Calculations on tetragonal AgNaO (I4/mmm, tetragonal) (started as I-4m2) with LAK yield a computed band gap E_g of 1.66 eV. Calculations on monoclinic MoSeS (molybdenum sulfoselenide) (C2/m, monoclinic) (+1% biaxial strain in the (100) plane) with r2SCAN+rVV10 (remark: doubtful) yield a conduction-band effective mass of 0.67 m_e. Calculations on monoclinic ordered Sn0.5Ge0.5S0.25Se0.75 (Pm, monoclinic) (+3% biaxial strain in the (001) plane, other dimensions held) with r2SCAN+rVV10 yield a m_h* (harmonic average over directions) of 0.735 m_e, an E_strained − E_unstrained of 11.58 meV per atom and an average in-plane normal stress (+ tensile, − compressive) of 2.290 GPa. Calculations on LuAl3O6 (R3) with MACE-MPA-0 (machine-learned potential) yield a ΔE_f of -3.26 eV/atom. With r2SCAN, we obtain for orthorhombic NbZrSi2 (Pmmm, orthorhombic) (at 2.5 GPa) a N(E) within ~0.2 eV of E_F of 0.513 states/eV per atom. Calculations on PtSSe (P-1) with PBE+D3(BJ) yield a lattice parameter along the a axis of 3.668 Å, a lattice constant b of 6.054 Å, a c lattice constant of 6.106 Å, a calculated density of 9.005 g/cm3 and an avg. NN distance r_NN of 2.433 Å. Calculations on monoclinic InYBN3 (C2/m, monoclinic) with PBEsol yield a N(E) within ~0.4 eV of E_F of 0.054 states/eV per atom. With PBE, we obtain for CoNiGeSi (P21/m) (+2.25% uniaxial strain along [001]) a N(E) within ~0.2 eV of E_F of 0.421 states/eV per atom. Calculations on HgPbSSe (Pmm2) with PBEsol yield a calculated density of 6.813 g/cm3, an avg. NN distance r_NN of 2.656 Å, a lattice parameter along the a axis of 4.355 Å, a lattice constant b of 4.552 Å, a c lattice constant of 6.378 Å and a mean distance between the lead site and the 4 closest atoms of 2.873 Å. Calculations on tetragonal ordered Sn1.5Ge0.5C (I-4m2, tetragonal) with revPBE yield a N(E) within ~0.2 eV of E_F of 0.339 states/eV per atom. Calculations on rhombohedral ZnCoO2 (R-3m, rhombohedral) (started as R-3m) with PBE (remark: doubtful: it includes the strain energy of another functional's geometry) yield an energy relative to the P3m1 phase of 119.9 meV per atom. Calculations on monoclinic ordered Sn0.5Ge0.5Se0.25S0.25Te0.5 (Pm, monoclinic) (+3% biaxial strain in the (001) plane) with rev-vdW-DF2 yield an average in-plane normal stress (+ tensile, − compressive) of 1.419 GPa. Calculations on Ti2SiN4 (I-42d) with PET-OMAD-S+D3(BJ) (machine-learned potential) (remark: without LO-TO splitting) yield a top zone-centre optical mode of 894 1/cm. With LDA, we obtain for monoclinic ordered Sc0.25In0.5Ga0.25N (Cm, monoclinic) (-1.5% biaxial strain in the (001) plane) an E_strained − E_unstrained of 4.648 meV per atom and an average in-plane normal stress (+ tensile, − compressive) of -3.630 GPa. Calculations on a sheet of MoTaS2Se2 with MS2 (remark: doubtful: it includes the strain energy of another functional's geometry) yield a ΔE_f of -0.86 eV/atom. Calculations on PtAgRhAl (Pmmm) with PET-OMat-S (machine-learned potential) yield a Voigt–Reuss–Hill shear modulus of 49.07 GPa, an isotropic Young's modulus in the Voigt–Reuss–Hill (VRH) scheme of 134.5 GPa, a Poisson's ratio (Voigt–Reuss–Hill average) of 0.371, a longitudinal sound speed in the polycrystalline material of 4.494 km/s, a speed of sound (shear waves, polycrystal) of 2.036 km/s and an elastic Debye temperature θ_D of 276.0 K.